Calculated properties

Task: estimate the HSE result for yttrium copper selenide (YCuSe2) (P2/m).
Answer: calculated E_g (direct) 1.98 eV

Q: What does HSE give for Rb5TeCl3 (R3m)?
A: The calculated E_g (direct) is 2.59 eV.